Simulation summary

orthorhombic Li2GeSeS2 in Cmc21, No. 36 by hybrid DFT (HSE06) => calculated minimum direct band gap 3.51 eV
rhombohedral Mg2GaNbO6 in R3, No. 146 by hybrid DFT (HSE06) => calculated minimum direct band gap 5.26 eV
LiCu5Be(BF4)F12 in P1 by r²SCAN+rVV10 => bulk elastic modulus 59 GPa
Ca4F7 in Immm by hybrid DFT (HSE06) => calculated minimum direct band gap 1.62 eV
monoclinic RbAg3Nb4O12 in Cm, No. 8 by hybrid DFT (HSE06) => calculated electronic band gap 3.5 eV
trigonal Al2Br3Cl3 in P31m, No. 157 by r²SCAN+rVV10 => volume 25 A^3/atom
tetragonal Sr4Pt3 in P4/mmm, No. 123 by DFT (r2SCAN) => magnetic moment 0.0 μB/atom
BaCaTi2O6 in I4mm by DFT (r2SCAN) => volume 12 A^3/atom
cubic TiCu2Zn in Fm-3m, No. 225 by DFT (r2SCAN) => intrinsic resistivity at 300 K 17 micro-ohm cm
ThAg2P2 in P-3m1 by DFT (r2SCAN) => magnetic moment 0.0 μB/atom
cubic LiBiSe2 in Fd-3m, No. 227 by DFT (r2SCAN) => static ε_r 112
monoclinic IrSiAs3 in P21, No. 4 by r²SCAN, of the electrons alone, at long wavelengths => refractive index (RI) 4.335, birefringence δ 0.186
Ba2Pd in Pnma by DFT (r2SCAN) => ΔE_f -0.4 eV per atom
SrGeN2 in R-3m by r²SCAN+rVV10 => theoretical density 6.29 g/cm^3, formation energy with respect to competing phases 504 meV/atom, atomization energy per atom 4.21 eV per atom
tetragonal BaMgPF in P4/nmm, No. 129 by DFT (r2SCAN) => high-frequency dielectric constant ε_∞ 5.08, min ω_opt(Γ) 77 1/cm, ω_max(Γ) with LO–TO splitting 379 1/cm, frequency of the softest polar mode 77 1/cm, zero-frequency birefringence 0.15
tetragonal Mg3ZnO4 in I4/mmm, No. 139 by an optimally tuned hybrid (PBE-based) => optimally tuned short-range exact-exchange fraction 32.3 %, Wannier spread Ω of the orbital used for tuning 0.89 Å²
Sr4C13P2 in P-3 by r²SCAN+rVV10 => energy width ΔE of the transparent range above the lowest plasmon resonance 0.00 eV, width of the energy window where the principal components of Re ε differ in sign 1.26 eV, C* (CIE L*C*h) 18, L* 42, redness (a*) 5, b* color value (+ yellow, − blue) -17
tetragonal TaNbS in P4/nmm, No. 129 by r²SCAN+rVV10 => ΔE_f -0.8 eV per atom
monoclinic Ni3Si7P10 in Cm, No. 8 by DFT (r2SCAN) => ΔE_f -0.3 eV per atom
cubic K4Br3Cl in Pm-3m, No. 221 by r²SCAN+rVV10 => volume 34 A^3/atom
c-boron nitride, carriers: electrons, per-atom: 0.1 by DFT (r2SCAN) => superconducting critical temperature T_c with 0.1 added electrons per atom in r2SCAN 27 K, r2SCAN superconducting transition temperature from anisotropic theory with 0.1 added electrons per atom 27.1 K, r2SCAN λ_ep at 0.1 e⁻/atom doping 0.65, ω_log (r2SCAN, electron doping of 0.1 e/atom) 83.2 meV
trigonal NaZnGaN2 in P3m1, No. 156, temperature: 300 by Boltzmann equation in PET-MAD, on a structure that the potential relaxed and DFT didn't => MLIP-BTE fraction of phonon thermal conductivity arising from intermode tunneling at room temperature 2 %, relative contribution of four-phonon processes to the scattering of heat-carrying modes at room temperature, from the Boltzmann transport equation with a machine-learned potential 9 %, Λ at κ_cum/κ_L = 0.5 (MLP-based phonon BTE, 300 K) 14.3 nm
chalcopyrite beryllium silicon nitride, carriers: electrons, per-atom: 0.1 by DFT (r2SCAN) => superconducting critical temperature T_c with 0.1 added electrons per atom in r2SCAN 19.2 K, r2SCAN superconducting transition temperature from anisotropic theory with 0.1 added electrons per atom 19.3 K, r2SCAN λ_ep at 0.1 e⁻/atom doping 0.72, ω_log (r2SCAN, electron doping of 0.1 e/atom) 46.9 meV
PmErIn2Te4 in R-3m by DFT (r2SCAN) (remark: 4f levels left out) => calculated electronic band gap 0.0 eV
hexagonal CsSe in P63/m, No. 176 by DFT (r2SCAN) => theoretical density 4.13 g/cm^3, formation energy with respect to competing phases 47 meV/atom, atomization energy per atom 2.70 eV per atom, density of states at the Fermi energy 0.43 per eV per atom
trigonal K3ICl4 in P-3m1, No. 164 by DFT-PBE => magnetic moment 0.0 μB/atom
rhombohedral ScGa3O6 in R3, No. 146 by DD-r²SCANH with spin-orbit coupling => calculated electronic band gap 6.3 eV
monoclinic Tl2Ge2Se5 in C2/c, No. 15 by r²SCAN+rVV10 => magnetic moment 0.0 μB/atom
triclinic CsSi4(SeH)3Se7 in P1, No. 1 by r²SCAN+rVV10 => ΔE_f -0.5 eV per atom
LaIn2 in Imma by DFT-PBEsol => volume 27 A^3/atom
triclinic KNaAl2Si2O8 in P1, No. 1 by HSE06, on the structure from r²SCAN, of the electrons alone, at long wavelengths => HSE06 refractive index 1.523, birefringence Δn calculated with HSE06 0.009
hexagonal LiRh6SiB3 in P-6m2, No. 187 by PBEsol with the coupling to phonons => Sommerfeld coefficient 23.64 mJ/(mol K²)